DFT (r2SCAN) run on ZrTaFeRu (#99) finished: N(EF) = 0.47 per eV per atom
DFT (r2SCAN) run on MgAg3Al3 (#148) finished: Bader partial charge averaged over Mg sites = 1.58 e, Bader partial charge averaged over Ag sites = -1.54 e, Bader partial charge averaged over Al sites = 1.02 e
DFT (r2SCAN) run on Zr2TiGa2 (#127) finished: magnetic moment = 0.0 Bohr magnetons per atom
r²SCAN+rVV10 run on Na4LiPa3Te8 (R-3m) finished: DOS at the Fermi level (SOC included) = 0.59 per eV per atom
DFT (r2SCAN) run on Mg4Ir (#87) finished: unscreened Drude plasma frequency ħω_p = 4.88 eV, lowest unscreened intraband plasma energy over electric-field directions = 4.70 eV, lowest plasmon energy ħω_pl = 14.18 eV, percentage of solar radiation absorbed by an opaque slab = 40 %, daylight transmission at 10 nm thickness = 23 %, width of the hyperbolic region = 0.00 eV
r²SCAN+rVV10 run on CsBa2At5 (#71) finished: energy above hull (E_hull) = 36 meV per atom, theoretical density = 5.88 g/cm³, SOC-corrected formation energy = -1.600 eV/atom
DFT (r2SCAN) run on Ag2BrF2 (#71) finished: lightness (L*) = 76, CIELAB a* = -7, b* = 29, colour coordinate C* (CIELAB) = 30
r²SCAN+U run on NaCaCoF6 (#5) finished: volume per atom = 14 A^3/atom
r²SCAN+rVV10 run on K2ScSbTe4 (#10) finished: splitting of the top two valence bands = 0.31 eV
DFT (r2SCAN) run on Rb4Tc6S13 (#15) finished: Rb 4p electron count per atom (filled states) = 6.0, mean energy of the filled rubidium 4p states measured from the valence band edge = -11.08 eV, Tc 4d electron count per atom (filled states) = 5.7, mean energy of the filled technetium 4d states measured from the valence band edge = -3.39 eV, S 3p electron count per atom (filled states) = 4.5, mean energy of the filled sulfur 3p states measured from the valence band edge = -3.23 eV
r²SCAN+rVV10 run on Li2TlInCl6 (#148) finished: magnitude of the Cl quadrupole coupling constant = 19.8 MHz, highest Cl NQR frequency = 9.91 MHz
DFT (r2SCAN) run on ScMg2In (#123) finished: magnetic moment = 0.0 Bohr magnetons per atom
DFT (r2SCAN) run on SrIrAl2 (Cmcm) finished: shortest Ir–Al distance = 2.53 Å, shortest Sr–Ir distance = 3.09 Å
DFT (r2SCAN) run on Cu2ZrSeS2 (#12) finished: electron band mass = 0.81 m_0
r²SCAN+rVV10 run on Sr4SbP2 (#122), 121Sb Mössbauer spectrum finished: Sb Mössbauer shift δ (w.r.t. InSb) = 0.98 mm/s, Sb quadrupole coupling constant = -2.32 mm/s, EFG tensor eigenvalue Vzz for Sb = 5.29 ×10²¹ V/m², EFG asymmetry parameter η at the Sb site = 0.00
r²SCAN+rVV10 run on K8O3Br2 (#12) finished: me* at 22° from c = 0.46 m_0, electron effective mass along the b axis = 0.48 m_0, electron effective mass me* at 15° to [101] = 0.49 m_0
DFT (r2SCAN) run on MgAl4 (Immm) finished: single-crystal elastic constant C44 = 43.4 GPa, single-crystal elastic constant C55 = 24.3 GPa, single-crystal elastic constant C66 = 41.2 GPa
DFT (r2SCAN) run on Ti (#69) finished: absorption cross section per particle volume (C_abs/V) for a small sphere immersed in water, 400 to 700 nm = 16 μm²/μm³, absorption cross section per particle volume (C_abs/V) for a small sphere immersed in water, 700 to 1350 nm = 6.4 μm²/μm³
r²SCAN+rVV10 run on CaYbSbI (R3m) finished: Fermi-level DOS projected onto Ca 3d orbitals (per eV per Ca atom) = 0.010, Fermi-level DOS projected onto Yb 5d orbitals (per eV per Yb atom) = 0.011, Fermi-level DOS projected onto Yb 4f orbitals (per eV per Yb atom) = 1.17, Fermi-level DOS projected onto Sb 5s orbitals (per eV per Sb atom) = 0.00, Fermi-level DOS projected onto Sb 5p orbitals (per eV per Sb atom) = 0.007, Fermi-level DOS projected onto I 5p orbitals (per eV per I atom) = 0.002
r²SCAN+U+rVV10 shifted to the HSE06 gap run on AgFe2Br6Cl2 (#2) finished: refractive index at 589 nm for light polarized at 25° to a = 2.04, principal refractive index at 589 nm (15° from b) = 2.17, index of refraction at 589 nm for light polarized 29° from the c-axis = 2.32
DFT (r2SCAN) run on Sc3Co2Ga4 (C2/m) finished: volume scaling exponent of the magnetic moment = 1.78, B = 89.8 GPa
r²SCAN+rVV10 run on C11H14N2OS (#2) finished: volume per atom = 9 A^3/atom
r²SCAN+rVV10 shifted to the HSE06 gap run on CuH10C10P2O2I (C2) finished: index of refraction at 589 nm for light polarized 23° from the c-axis = 1.81, refractive index nb at 589 nm = 2.19, refractive index at 589 nm for light polarized at 22° to a = 2.25
DFT (r2SCAN) run on LaPt3Al2 (#63) finished: lightness (L*) = 77, CIELAB a* = 4, b* = 2, colour coordinate C* (CIELAB) = 4